Calculated properties

Calculations on Sm5V2O12 (C2/m) with r2SCAN+U yield a net moment without 4f moments of 0.00 μB per formula unit.